Calculated properties

| crystal | space group | system | functional | remark | result |
|---|---|---|---|---|---|
| Cs3Br2Cl | Cmcm, No. 63 | - | GGA-PBEsol | - | one-third of the trace of the high-frequency dielectric tensor 2.626; n∞ (orientational average) 1.620 |
| Tl2HSI | P4mm, No. 99 | - | GGA-PBEsol | doubtful | one-third of the trace of the high-frequency dielectric tensor 7.279; n∞ (orientational average) 2.698 |
| Sr2Ca4P3At3 | C2/m, No. 12 | - | r²SCAN+D3(BJ) | - | one-third of the trace of the high-frequency dielectric tensor 5.600; n∞ (orientational average) 2.366 |
| BaSrBiBr | R-3m, No. 166 | - | r²SCAN | - | one-third of the trace of the high-frequency dielectric tensor 5.480; n∞ (orientational average) 2.341; birefringence Δn (ne − no) -0.147 |
| Ca2AsF | Pmmn, No. 59 | - | GGA-PBEsol | doubtful | one-third of the trace of the high-frequency dielectric tensor 6.975; n∞ (orientational average) 2.641 |
| Ga3AlBP5 | Imm2, No. 44 | - | GGA-PBEsol | doubtful | one-third of the trace of the high-frequency dielectric tensor 10.66; n∞ (orientational average) 3.265 |
| ZnCdSn2O6 | R3 | - | r²SCAN | - | one-third of the trace of the high-frequency dielectric tensor 4.450; n∞ (orientational average) 2.110 |
| ordered In0.25Al0.75As | Cm, No. 8 | - | GGA-PBEsol | doubtful | one-third of the trace of the high-frequency dielectric tensor 10.53; n∞ (orientational average) 3.245 |
| Ag3Al2GaO6 | C2/m | - | r²SCAN+D3(BJ) | - | one-third of the trace of the high-frequency dielectric tensor 5.402; n∞ (orientational average) 2.324 |
| Rb2BaMgSb2 | P-4m2, No. 115 | - | GGA-PBEsol | doubtful | one-third of the trace of the high-frequency dielectric tensor 7.792; n∞ (orientational average) 2.792 |
| AgPbIrH6 | P3m1, No. 156 | - | LDA | - | one-third of the trace of the high-frequency dielectric tensor 7.717; n∞ (orientational average) 2.778; birefringence Δn (ne − no) -0.402 |
| RbGaF3 | P-1, No. 2 | - | r²SCAN | - | one-third of the trace of the high-frequency dielectric tensor 2.147; n∞ (orientational average) 1.465 |
| RbPt2Se3 | R-3m, No. 166 | - | r²SCAN | doubtful | one-third of the trace of the high-frequency dielectric tensor 8.460; n∞ (orientational average) 2.909 |
| Cs3KAu2AsP | Pm | - | r²SCAN | doubtful | one-third of the trace of the high-frequency dielectric tensor 6.274; n∞ (orientational average) 2.505 |
| MgZn2In2O6 | R3m, No. 160 | - | r²SCAN+D3(BJ) | - | one-third of the trace of the high-frequency dielectric tensor 4.072; n∞ (orientational average) 2.018 |
| zinc-blende beryllium sulfide | F-43m, No. 216 | - | r²SCAN | - | one-third of the trace of the high-frequency dielectric tensor 4.940; n∞ (orientational average) 2.223; birefringence Δn (ne − no) 0.000 |
| Tl2CdGeS4 | I-42m, No. 121 | - | GGA-PBEsol | doubtful | one-third of the trace of the high-frequency dielectric tensor 8.288; n∞ (orientational average) 2.879 |
| CsMgSbBr6 | P312, No. 149 | at 1.5 GPa | GGA-PBEsol | - | one-third of the trace of the high-frequency dielectric tensor 3.810; n∞ (orientational average) 1.952; birefringence Δn (ne − no) -0.165 |
| ordered BaYAgSTe1.5Se0.5 | Cm, No. 8 | - | GGA-PBEsol | doubtful | one-third of the trace of the high-frequency dielectric tensor 8.613; n∞ (orientational average) 2.935 |
| K2CuAuO4 | Amm2 | - | GGA-PBEsol | doubtful | one-third of the trace of the high-frequency dielectric tensor 3.702; n∞ (orientational average) 1.924 |
| ordered K3Au2Br0.5Cl0.5 | I4/mmm, No. 139 | - | r²SCAN+D4 | doubtful | one-third of the trace of the high-frequency dielectric tensor 4.808; n∞ (orientational average) 2.193 |
| Bi2In2SO5 | P1, No. 1 | - | r²SCAN | - | one-third of the trace of the high-frequency dielectric tensor 6.177; n∞ (orientational average) 2.485 |
| LiTlCl2 | Cmcm | - | r²SCAN | - | one-third of the trace of the high-frequency dielectric tensor 3.420; n∞ (orientational average) 1.849 |
| Ca2ZnO3 | Cc | - | r²SCAN+D4 | - | one-third of the trace of the high-frequency dielectric tensor 3.398; n∞ (orientational average) 1.843 |